r2SCAN hyperfine tensors gives NV⁻ in diamond with cap Ge and back Ge at (+2, +2, −2)% strain, 0.57% ¹³C a mean number of nuclear memory spins per centre of 0.242.